- La<sub>6</sub>Mg<sub>5</sub>Ga in Cmmm, no. 65: r2SCAN meta-GGA DOS at E<sub>F</sub> 0.97 per eV per atom
- TaCr2B6 in P6/mmm: r2SCAN meta-GGA DOS at E<sub>F</sub> 0.23 per eV per atom
- NiZn2Ga in P63/mmc: r2SCAN meta-GGA DOS at E<sub>F</sub> 0.24 per eV per atom
- Pd<sub>3</sub>Te<sub>4</sub> in R-3m, no. 166: r²SCAN+rVV10 DOS at E<sub>F</sub> 0.38 per eV per atom
- BaAcMnO4 in I4mm: r²SCAN+U DOS at E<sub>F</sub> 0.13 per eV per atom
- TaMn<sub>4</sub>Ru in F-43m, no. 216: r2SCAN meta-GGA DOS at E<sub>F</sub> 0.63 per eV per atom
- YScNi<sub>4</sub> in F-43m, no. 216: r2SCAN meta-GGA DOS at E<sub>F</sub> 0.50 per eV per atom
- MgGa<sub>2</sub> in P6/mmm, no. 191: r2SCAN meta-GGA DOS at E<sub>F</sub> 0.31 per eV per atom
- Y<sub>2</sub>AgC in P2<sub>1</sub>/m, no. 11: r2SCAN meta-GGA DOS at E<sub>F</sub> 0.50 per eV per atom
- Bi<sub>2</sub>SbSe<sub>4</sub> in C2/m, no. 12: r²SCAN+rVV10 DOS at E<sub>F</sub> 0.28 per eV per atom
- LiMgPd<sub>2</sub>Al<sub>2</sub> in P-3m1, no. 164: r2SCAN meta-GGA DOS at E<sub>F</sub> 0.24 per eV per atom
- MgAg<sub>8</sub>Sn<sub>2</sub> in Immm, no. 71: r2SCAN meta-GGA DOS at E<sub>F</sub> 0.31 per eV per atom
- Rh<sub>5</sub>Pt<sub>4</sub>Ga<sub>4</sub> in I4/m, no. 87: r2SCAN meta-GGA DOS at E<sub>F</sub> 0.82 per eV per atom
- Mg<sub>6</sub>ZnGa in Amm2, no. 38: r2SCAN meta-GGA DOS at E<sub>F</sub> 0.32 per eV per atom
- Ca2Rh2In in Immm: r2SCAN meta-GGA DOS at E<sub>F</sub> 0.34 per eV per atom
- Zr<sub>2</sub>CrSi<sub>2</sub> in C2/m, no. 12: r2SCAN meta-GGA DOS at E<sub>F</sub> 0.41 per eV per atom
- MnRh<sub>5</sub>In<sub>4</sub> in P4/mmm, no. 123: r2SCAN meta-GGA DOS at E<sub>F</sub> 0.25 per eV per atom
- SrNiZn3 in Pm-3m: r2SCAN meta-GGA DOS at E<sub>F</sub> 0.33 per eV per atom
- V<sub>13</sub>Mn<sub>3</sub> in Amm2, no. 38: r2SCAN meta-GGA DOS at E<sub>F</sub> 0.93 per eV per atom
- Sc<sub>3</sub>AuZn<sub>2</sub> in P-3m1, no. 164: r2SCAN meta-GGA DOS at E<sub>F</sub> 0.63 per eV per atom
- Cu<sub>2</sub>CrTi<sub>3</sub>S<sub>8</sub> in R-3m, no. 166: r2SCAN meta-GGA DOS at E<sub>F</sub> 0.33 per eV per atom
- Ca<sub>3</sub>PdAg<sub>2</sub> in Cmmm, no. 65: r2SCAN meta-GGA DOS at E<sub>F</sub> 0.56 per eV per atom
- Ni7Pt3 in C2/m: r2SCAN meta-GGA DOS at E<sub>F</sub> 1.12 per eV per atom
- ordered Mg<sub>0.5</sub>Zn<sub>0.5</sub>Pd<sub>3</sub> in P4/mmm, no. 123: r2SCAN meta-GGA DOS at E<sub>F</sub> 1.00 per eV per atom
- PbMgOsO<sub>6</sub> in P312, no. 149: r2SCAN meta-GGA DOS at E<sub>F</sub> 0.065 per eV per atom
- Pd<sub>6</sub>Sb<sub>2</sub>P in P-62m, no. 189: r2SCAN meta-GGA DOS at E<sub>F</sub> 0.55 per eV per atom
- Ca2NiPtZn in Imm2: r2SCAN meta-GGA DOS at E<sub>F</sub> 0.45 per eV per atom
- YFe4P2 in P42/mnm: r2SCAN meta-GGA DOS at E<sub>F</sub> 0.49 per eV per atom
- Cu<sub>2</sub>ZrGa in Fm-3m, no. 225: r2SCAN meta-GGA DOS at E<sub>F</sub> 0.28 per eV per atom
- FeCo<sub>6</sub>Zn in P-6m2, no. 187: r2SCAN meta-GGA DOS at E<sub>F</sub> 0.87 per eV per atom
- La<sub>2</sub>Pd<sub>6</sub>GaSi in Pmmn, no. 59: r2SCAN meta-GGA DOS at E<sub>F</sub> 0.50 per eV per atom
- Ba<sub>3</sub>Al<sub>3</sub>Si<sub>2</sub> in Cmcm, no. 63: r2SCAN meta-GGA DOS at E<sub>F</sub> 0.32 per eV per atom